1. BiCuSeO in P4/nmm, +0.75% biaxial strain in the (001) plane: r2SCAN mean atomic volume 17.4 Å³ per atom
2. ZnCu2GeTe2Se2 in P1, #1: vdW-DF-C09 mean atomic volume 24.9 Å³ per atom